PBEsol gives HfZrTa2N2 (Imma) a bulk modulus of 235 GPa.
SevenNet-l3i5 (machine-learned potential) gives monoclinic BaBr2MgO2Pb (Cm) a bulk modulus of 29 GPa.
N12 gives monoclinic InN4Sc2Y (P2/m) a bulk modulus of 190 GPa.
SevenNet-0 (machine-learned potential) predicts that orthorhombic Ca2NO3Ta (Cmcm) has a bulk modulus of 124 GPa.
PET-OMat-S (machine-learned potential) predicts that orthorhombic PdTi4Zn (Cmmm) has a bulk modulus of 115 GPa.
SevenNet-l3i5 (machine-learned potential) predicts that tetragonal Al4NP2Sb (P-4m2) has a bulk modulus of 78 GPa.
r²SCAN predicts that Sc2YN3 (Pmmn) has a bulk modulus of 194 GPa.
PET-OMat-S (machine-learned potential) gives rhombohedral CSi8Sn (R3m) a bulk modulus of 81 GPa.
PET-OMat-S+D3(BJ) (machine-learned potential) gives triclinic O10TaV3 (P1) a bulk modulus of 117 GPa.
SevenNet-l3i5 (machine-learned potential) predicts that orthorhombic Mo4NbW (Cmm2) has a bulk modulus of 255 GPa.
rVV10 predicts that triclinic AsFS3Se2 (P1) has a bulk modulus of 17 GPa.
PBEsol predicts that InAl2P2N (I-4m2) has a bulk modulus of 98 GPa.
HSE06 gives cubic CN3Nb3Ti (Pm-3m) a bulk modulus of 333 GPa.
PBEsol predicts that tetragonal Al2CrZn (I-4m2) has a bulk modulus of 138 GPa.
EAM (force field) gives Ta2Pt (I4/mcm) a bulk modulus of 195 GPa.
PBEsol gives Cs3Au2Br (P4/mmm) a bulk modulus of 15 GPa.